First-principles data

Within B2GP-PLYP-D3(BJ)//ωB97X-D3(BJ), the gas-phase dissociative ionization e⁻ + RhCp(CO)(PF3) → RhCp(CO)⁺ + PF3 + 2 e⁻ (remark: not checked against measurements) is found to have a thermodynamic threshold (T = 0 K) of 9.53 eV.
the gas-phase dissociative electron attachment e⁻ + Si(iPr)F3 → Si(iPr)F2⁻ + F was studied in r2SCAN-D4//ωB97X-D3(BJ) (remark: not checked against measurements), where its thermodynamic threshold (T = 0 K) equals 5.38 eV.
the gas-phase dissociative ionization e⁻ + ScCl2(NCO) → ScCl2⁺ + NCO + 2 e⁻ was studied in CCSD(T)//ωB97X-D3(BJ) (remark: not checked against measurements), where its thermodynamic threshold (T = 0 K) equals 12.53 eV.
Within ωB97M-V//ωB97X-D3(BJ), the gas-phase DI process e⁻ + Sn(GeH₃)Cl₃ → 2e⁻ + SnCl₃⁺ + GeH₃ (remark: not checked against measurements) is found to have a thermodynamic threshold (T = 0 K) of 11.29 eV.
the gas-phase dissociative electron attachment e⁻ + SiEt2Cl → SiEt2 + Cl⁻ was studied in ωB97M-V//ωB97X-D3(BJ) (remark: not checked against measurements), where its thermodynamic threshold (T = 0 K) equals 0.13 eV.
Within B2GP-PLYP-D3(BJ)//ωB97X-D3(BJ), ion-pair production in the gas phase (e + GeH₂(GeH₃) → GeH(GeH₃)⁺ + H⁻ + e) (remark: not checked against measurements) is found to have a thermodynamic threshold (T = 0 K) of 10.07 eV.
the gas-phase ion-pair formation e⁻ + GeCl3(NH2) → GeCl2(NH2)⁺ + Cl⁻ + e⁻ was studied in r2SCAN-D4//ωB97X-D3(BJ) (remark: not checked against measurements), where its thermodynamic threshold (T = 0 K) equals 7.98 eV.
Within B2GP-PLYP-D3(BJ)//ωB97X-D3(BJ), the CF₃⁻ + CHF₂⁺ ion-pair channel of gas-phase C₂HF₅ under electron impact (parent molecule: pentafluoroethane) (remark: not checked against measurements) is found to have a thermodynamic threshold (T = 0 K) of 10.99 eV.
electron-impact cracking of CH₂SH gas to H₂CS⁺ + H + 2e⁻ (parent molecule: sulfanylmethyl radical) was studied in CCSD(T)//ωB97X-D3(BJ) (remark: not checked against measurements), where its thermodynamic threshold (T = 0 K) equals 11.14 eV.
the gas-phase dissociative electron attachment e⁻ + HfCl2(NMe2) → HfCl2 + NMe2⁻ was studied in B2GP-PLYP-D3(BJ)//ωB97X-D3(BJ) (remark: not checked against measurements; spin-contaminated), where its thermodynamic threshold (T = 0 K) equals 3.75 eV.
the gas-phase dissociative ionization e⁻ + ZnEt(NCO) → Zn(NCO) + C2H5⁺ + 2 e⁻ was studied in r2SCAN-D4//ωB97X-D3(BJ) (remark: not checked against measurements), where its thermodynamic threshold (T = 0 K) equals 11.13 eV.
ion-pair production in the gas phase (e + SbHBr₂ → SbHBr⁺ + Br⁻ + e) was studied in PBE0-D3(BJ)//ωB97X-D3(BJ) (remark: not checked against measurements), where its thermodynamic threshold (T = 0 K) equals 7.85 eV.